InNbO4 [C2/m], vacant niobium site (VNb); HSE06; (-2/-3) CTL above the VBM 3.08 eV; (-2/-3) CTL below the CBM 1.98 eV; (-3/-5) CTL above the VBM 3.17 eV; (-3/-5) CTL below the CBM 1.88 eV
ZnBe3Te4 [P-43m], Li on Zn's site; r2SCAN with HSE06 band edges; (0/-1) CTL above the VBM 0.12 eV; (0/-1) CTL below the CBM 2.59 eV